Calculated properties

CaCu2Sb2O4Se2 [P-1] | r2SCAN+D3(BJ) | density of states within about 0.4 eV of the Fermi level: 0.343 states/eV per atom
MgRh2NiC [No. 123] | HSE06 | density of states within about 0.4 eV of the Fermi level: 0.152 states/eV per atom
Zr4Zn2In5 [No. 10] | r2SCAN+D3(BJ)-ATM | density of states within about 0.4 eV of the Fermi level: 0.390 states/eV per atom
Sc5Si6 [No. 10], scandium-site titanium (site 2 of 3), 1 in 20 | PBEsol | density of states within about 0.4 eV of the Fermi level: 0.444 states/eV per atom
Ti4Co2Al5 [P2/m] | r²SCAN | density of states within about 0.4 eV of the Fermi level: 0.530 states/eV per atom | shear modulus (Hill average): 81.68 GPa | Young's modulus (Hill average): 201.8 GPa | Poisson's ratio (Hill average): 0.235 | longitudinal speed of sound in a polycrystal: 7.321 km/s | transverse speed of sound in a polycrystal: 4.307 km/s
VNi6Si [P4/mmm], Pt substituting for Ni (next to 8 Ni and 4 Si), 8.33% Pt | TM (remark: doubtful: the average over energy may be far from the value at the Fermi level itself, and can even change the other way) | density of states within about 0.4 eV of the Fermi level: 0.847 states/eV per atom
HfZr2 [P6/mmm], neutral Zr vacancy, 36-atom cell | HSE06 | density of states within about 0.4 eV of the Fermi level: 0.720 states/eV per atom
Ru4Co5 [No. 139] | r²SCAN | density of states within about 0.4 eV of the Fermi level: 0.966 states/eV per atom | spin polarisation near the Fermi level: -19.20 % | largest spin moment on one atom: 1.990 μB
Y4InS2 [No. 11], indium-site gallium, 1 in 4 | r²SCAN | density of states within about 0.4 eV of the Fermi level: 0.585 states/eV per atom
Ti4CN3 [No. 65], nitrogen-site fluorine (site 1 of 2), 8.33% F | mBEEF | density of states within about 0.4 eV of the Fermi level: 0.369 states/eV per atom
HfCo4Ag [No. 216], cobalt-site nickel, 1 in 16 | r²SCAN | density of states within about 0.4 eV of the Fermi level: 0.875 states/eV per atom | spin polarisation near the Fermi level: -53.59 % | net spin moment of the cell: 21.99 μB | largest spin moment on one atom: 1.746 μB
D022 niobium trialuminide | r2SCAN+D3(BJ)-ATM | density of states within about 0.4 eV of the Fermi level: 0.159 states/eV per atom
Ni4AlGe [No. 26], aluminum-site indium, 1 in 4 | OFR2 | density of states within about 0.4 eV of the Fermi level: 0.556 states/eV per atom
CaMgZn2Al2 [No. 164], neutral magnesium vacancy defect, 36-atom cell | r²SCAN | density of states within about 0.4 eV of the Fermi level: 0.374 states/eV per atom
Pt2Ni8Ga [No. 12] | HISS | density of states within about 0.4 eV of the Fermi level: 0.263 states/eV per atom | spin polarisation near the Fermi level: -13.48 % | largest spin moment on one atom: 0.971 μB
Ti4Co7Ge6 [No. 229], titanium-site rhenium, 1 in 8 | r2SCAN+SOC | density of states within about 0.4 eV of the Fermi level: 0.754 states/eV per atom
Au2AgIn2Sn [No. 115], tin-site germanium, 1 in 4 | HSE06 | density of states within about 0.4 eV of the Fermi level: 0.313 states/eV per atom
IrNiGe2Si2 [No. 166] | r²SCAN | density of states within about 0.4 eV of the Fermi level: 0.283 states/eV per atom
Fe13Ge3 [No. 221] | PBEsol | density of states within about 0.4 eV of the Fermi level: 0.974 states/eV per atom | spin polarisation near the Fermi level: -1.04 % | largest spin moment on one atom: 2.477 μB
TaSn3S4Se4 [No. 10], neutral selenium vacancy defect (next to 1 Sn and 2 Ta), 24-atom cell | rVV10 | density of states within about 0.4 eV of the Fermi level: 0.232 states/eV per atom
IrPt3Sb8 [No. 148] | PBEsol (remark: doubtful) | density of states within about 0.4 eV of the Fermi level: 0.406 states/eV per atom
Sc4Ir2Au [No. 166], scandium-site hafnium (11-fold site), 1 in 16 | r2SCAN-L | density of states within about 0.4 eV of the Fermi level: 0.560 states/eV per atom
NbPt3 [P21/m] | PBEsol | density of states within about 0.4 eV of the Fermi level: 0.522 states/eV per atom
Cu2Al [No. 141] | r2SCAN+D3(BJ)-ATM | density of states within about 0.4 eV of the Fermi level: 0.231 states/eV per atom